| compound | system | theory | remark | result |
|---|---|---|---|---|
| bare Mo(110) slab | C atom (bonded to 3 H and C; one of 6 alike) of intact adsorbed W(NtBu)2(NMe2)2, at a coverage of 0.65/nm² | r2SCAN ΔSCF on r2SCAN+rVV10 geometries | its lab check passed, but had no case like this; partly dissociated, with a bond stretched by over 18%; at best metastable, as a reacted form is lower | C 1s binding energy (referenced to the Fermi level, calibrated to one measured line) 284.44 eV |
| amorphous InGaZnO4 with an amorphous SiO2 overlayer (model #2) | O vacancy with added F (charge +1; 3.5 Å into the amorphous InGaZnO4 from the interface; nearest its centre are F at 0.0 Å, Ga at 2.1 Å and Zn at 2.1 Å) in a stack | PBEsol on HSE06 geometries | atoms' shifts narrowly missed their lab check; one small model of the interface | defect-induced ΔE_B(O 1s) (initial state, one atom 3.0 Å from the defect center, higher of 2 distinct values there) 0.38 eV; O 1s ΔBE due to the defect (initial state, single atom, r = 3.2 Å from the defect centre) 0.22 eV; initial-state O 1s core-level shift (CLS) in binding energy due to the defect for a single atom at 3.3 Å from its centre (lower in value of 2 inequivalent sites there) 0.32 eV; defect-induced ΔE_B(O 1s) (initial state, one atom 3.3 Å from the defect center, higher of 2 distinct values there) 0.45 eV; defect-caused initial-state shift of the O 1s binding energy averaged over the 2 atoms 3.4 Å from the defect's center that form the 3rd highest-valued of 3 sorts there 0.31 eV; defect-induced O 1s XPS binding energy shift in the initial-state approximation for an atom located 3.4 Å from the center of the defect, ranked 2nd of the 3 types there in descending order of value 0.36 eV |
| hydroxylated monoclinic HfO2 (001) facet with 7.6 μ-OH groups per nm² | B atom (bonded to 3 F, and to O of the surface) of intact adsorbed BF3, at a coverage of 0.95/nm² | r2SCAN+rVV10 | - | minimum B–F bond length 1.38 Å; maximum B–F bond length 1.50 Å; B–O bond length to the surface 1.46 Å; vertical distance above the highest heavy atom of the adsorbate-free surface 1.2 Å |
| amorphous HfSiO4 | reaction Si-O + H2S → Si-SH + H-O of one molecule with one Si-O bond, at one 1.63 Å bond picked for a low transition state, with the attacked Si bonded to 4 O, and the leaving O to 1 Si and 1 Hf at an angle of 121° to the bond | r2SCAN on r2SCAN+rVV10 geometries | barely checked against measurements; a learned potential made the glass; other bonds change too; probably about 0.2 eV too low, to judge by coupled cluster on molecules; the search is unsure in glasses with a metal; the highest of 2 saddles | relative TS energy ΔE_TS (w.r.t. the gas-phase reactant and guest-free glass) 1.37 eV |